{"compound": "Mo3VSe8", "space_group": "Pmm2", "method": "r2SCAN+D3(BJ)", "calculated VBM–CBM gap [eV]": 0.00}
{"compound": "tetragonal ordered Sc0.5In0.25Ga0.25N", "space_group": "#139", "system": "+3% biaxial strain in the (001) plane", "method": "PBE", "a-axis lattice constant [angstrom]": 4.653, "lattice parameter c [angstrom]": 8.814, "density [g cm⁻³]": 5.750, "mean nearest-neighbour distance [angstrom]": 2.171, "shortest N–neighbor distance in the first coordination shell [angstrom]": 2.075, "first-shell N bond distance (max.) [angstrom]": 2.332}
{"compound": "orthorhombic WVN2", "space_group": "#25", "system": "-1.6% uniaxial strain along [001]", "method": "PET-OMat-S (machine-learned potential)", "average volume per atom [Å³ per atom]": 9.5}
{"compound": "hexagonal In2Cu2AgNi", "space_group": "#187", "method": "SevenNet-0 (machine-learned potential)", "lowest zone-centre optic mode frequency (negative when imaginary) [cm-1]": -61.92}
{"compound": "trigonal Pb5C4Ge", "space_group": "#156", "method": "PET-OMAD-S (machine-learned potential)", "lowest zone-centre optic mode frequency (negative when imaginary) [cm-1]": 21.89}
{"compound": "rhombohedral CoFe2", "space_group": "#155", "system": "-2.25% biaxial strain in the (0001) plane", "method": "LDA", "D(E) averaged from about 0.2 eV below to about 0.2 eV above EF [states/eV per atom]": 1.361}
{"compound": "monoclinic CoMgO2", "space_group": "#8", "system": "+1% biaxial strain in the (100) plane, other dimensions held", "method": "PBE", "largest local spin magnetic moment μ_spin [μ_B]": 2.379, "E_strain [meV per atom]": 1.751, "avg. in-plane stress (+ = tension) [GPa]": 2.595}
{"compound": "zinc-blende MgO", "method": "GW (G0W0 from PBE)", "calculated VBM–CBM gap [eV]": 6.00, "lab value": "MgO (Fm-3m): band gap 7.6 eV"}
{"compound": "trigonal ordered Ba0.5Ca0.5Si2", "space_group": "#164", "method": "PBE", "lowest zone-centre optic mode frequency (negative when imaginary) [cm-1]": 93.76}
{"compound": "gamma-AlTi", "space_group": "#123", "system": "+1% uniaxial strain along [100]", "method": "PBEsol", "remark": "without LO-TO splitting", "highest optical phonon frequency at Γ [cm-1]": 309}
{"compound": "tetragonal Ni2CoFe2", "space_group": "#107", "method": "LDA", "net spin moment [μ_B/atom]": 1.60}
{"compound": "CaAgCoAs2", "space_group": "I-4m2", "method": "r2SCAN", "net spin moment [μ_B/atom]": 0.00}
{"compound": "cubic PdZn3Mn4", "space_group": "#229", "method": "AM05", "remark": "doubtful: it includes the strain energy of another functional's geometry", "formation energy per atom [eV per atom]": 0.09}
{"compound": "cubic RbBr", "space_group": "#221", "system": "-1% biaxial strain in the (001) plane", "method": "HSE06@PBE", "calculated VBM–CBM gap [eV]": 5.69, "lab value": "unstrained RbBr (Fm-3m): band gap 7.7 eV (single crystal)"}
{"compound": "orthorhombic ordered Ge0.5Si0.5O2", "space_group": "#69", "method": "PBE", "remark": "doubtful", "reciprocal of the direction-averaged inverse hole effective mass [m_e]": 1.733}
{"compound": "tetragonal Ru3Sr2BaO9", "space_group": "#123", "system": "-1.6% biaxial strain in the (100) plane", "method": "MACE-MPA-0 (machine-learned potential)", "E_strain [meV per atom]": 4.575, "avg. in-plane stress (+ = tension) [GPa]": -3.652}